First-principles data

monoclinic In2GaAl2BAs6 [Cm]
functional: PET-OMAD-S (machine-learned potential)
Hill shear modulus: 34.70 GPa
isotropic Young's modulus in the Voigt–Reuss–Hill (VRH) scheme: 88.66 GPa
highest zone-center phonon frequency of the computed cell: 576.0 cm-1
mixing enthalpy with respect to Cm Ga3Al2BAs6 and Cm In3Al2BAs6: -12.77 meV/atom
VRH Poisson's ratio: 0.277
empirical-model Hv: 5.240 GPa

NiAgCu2 [R3m]
functional: EAM (force field)
Hill shear modulus: 28.22 GPa
isotropic Young's modulus in the Voigt–Reuss–Hill (VRH) scheme: 78.35 GPa
elastic stiffness coefficient c11: 159.3 GPa
elastic stiffness coefficient c12: 92.82 GPa
elastic stiffness coefficient c13: 86.41 GPa
elastic stiffness coefficient c33: 208.3 GPa

orthorhombic V5MnRu6 [Cmmm]
functional: PET-OMat-S (machine-learned potential)
remark: not the ground state
Hill shear modulus: 88.02 GPa
isotropic Young's modulus in the Voigt–Reuss–Hill (VRH) scheme: 234.1 GPa
VRH Poisson's ratio: 0.330
longitudinal sound velocity v_l (polycrystalline): 6.096 km s⁻¹
transverse sound velocity v_t of the polycrystalline aggregate: 3.071 km s⁻¹
Θ_D (elastic): 429.7 K

orthorhombic Y6Ni6Al2Ga [Immm]
functional: PET-OMat-S (machine-learned potential)
Hill shear modulus: 31.93 GPa
isotropic Young's modulus in the Voigt–Reuss–Hill (VRH) scheme: 85.56 GPa
highest zone-center phonon frequency of the computed cell: 302.2 cm-1
mixing enthalpy with respect to Immm Y2Ni2Ga and Immm Y2Ni2Al: -0.246 meV/atom
VRH Poisson's ratio: 0.340
longitudinal sound velocity v_l (polycrystalline): 4.703 km s⁻¹

orthorhombic CsKAgSb [Ama2]
functional: DFT (PBEsol)
Hill shear modulus: 6.45 GPa
isotropic Young's modulus in the Voigt–Reuss–Hill (VRH) scheme: 17.18 GPa
VRH Poisson's ratio: 0.332
longitudinal sound velocity v_l (polycrystalline): 2.385 km s⁻¹
transverse sound velocity v_t of the polycrystalline aggregate: 1.197 km s⁻¹

Sr2CaGa2Ge2 [Immm]
functional: PET-OMat-S (machine-learned potential)
Hill shear modulus: 25.32 GPa
isotropic Young's modulus in the Voigt–Reuss–Hill (VRH) scheme: 62.47 GPa
VRH Poisson's ratio: 0.234
longitudinal sound velocity v_l (polycrystalline): 4.083 km s⁻¹
transverse sound velocity v_t of the polycrystalline aggregate: 2.407 km s⁻¹
Θ_D (elastic): 264.2 K

triclinic KRbAl2As2O [P-1]
functional: SevenNet-0+D3(BJ) (machine-learned potential)
Hill shear modulus: 13.11 GPa
isotropic Young's modulus in the Voigt–Reuss–Hill (VRH) scheme: 33.66 GPa
highest zone-center phonon frequency of the computed cell: 658.7 cm-1
mixing enthalpy with respect to C2/m Rb2Al2As2O and C2/m K2Al2As2O: 1.549 meV/atom
VRH Poisson's ratio: 0.284
longitudinal sound velocity v_l (polycrystalline): 3.524 km s⁻¹

tetragonal Fe13Co2Pt [P4/mmm]
functional: EAM (force field)
Hill shear modulus: 81.76 GPa
isotropic Young's modulus in the Voigt–Reuss–Hill (VRH) scheme: 214.7 GPa
elastic stiffness coefficient c11: 249.2 GPa
elastic stiffness coefficient c12: 163.9 GPa
elastic stiffness coefficient c13: 162.2 GPa
elastic stiffness coefficient c33: 245.4 GPa